First-principles data

## ZrNiSb (Pnma), (101) surface
PET-MAD, on a structure that it relaxed and DFT didn't results
adsorption energy of C by a learned potential, which relaxed the structure: 1.28 eV
adsorption energy of CO by a learned potential, which relaxed the structure: -2.08 eV
adsorption energy of C less that of CO by a learned potential, which relaxed the structure: 3.37 eV

## Na₂Bi₃Te₆ (R-3m)
r²SCAN results
formation energy: -0.48 eV per atom

## AgHg (Pmma), (100) surface
r²SCAN results
work function: 4.37 eV

## CaY₂O₄ (Fd-3m)
r²SCAN results
density: 4.23 g/cm³
energy above competing phases: 57 meV/atom
cohesive energy: 6.73 eV/atom

## Mn₃GaC (Pm-3m), (100) surface
RPBE results
adsorption energy of H by RPBE: -0.25 eV
adsorption energy of CH3 by RPBE: 0.82 eV
adsorption energy of H less that of CH3 by RPBE: -1.06 eV

## diamond (C) containing 10^17.5 B atoms/cm³, synthesized in 10^−1 bar of hydrogen at 800 °C and subsequently heat-treated at 600 °C
HSE06 (33% exact exchange in cubic BN) defect energies in mass action results
remark: hydrogen from H2 or its compound with the anion, whichever gives it the lower chemical potential
log10 of the holes per cm³: 15.82
log10 of the solubility per cm³: 17.10
supersaturation: 0.163 eV

## Zr₄Pt₄Ga₂SbHTe (P1), no spin
r²SCAN results
volume: 19.5 Å³ per atom

## Na₂UP₂ (P-3m1)
r²SCAN results
remark: the magnetic order is undecided
net magnetic moment: 0.40 μB per atom

## Cu₃Ga (Pmmn)
r²SCAN results
volume: 12.1 Å³ per atom

## Ge: germanium with 2 C and 1 P added, and 4 Ge removed, in charge state +1, structure 159cc1
PBEsol results
energy from the start: 0.02 eV

## NaCl-type ZrAs, (100) surface
GGA-PBE results
surface energy: 0.56 J/m²

## PbO₂ (P-3m1)
r²SCAN results
net magnetic moment: 0.00 μB per atom